CH<sub>3</sub>C(CH)NC(CH<sub>3</sub>)(O)NC(CH<sub>2</sub>)CH<sub>2</sub>* on Cu(111) by RPBE//rev-vdW-DF2 (remark: the same calculation in rev-vdW-DF2 missed its lab check) => ΔE<sub>f</sub> [CH<sub>4</sub>(g)/NH<sub>3</sub>(g)/H<sub>2</sub>O(g)/H<sub>2</sub>(g) reference] 14.65 eV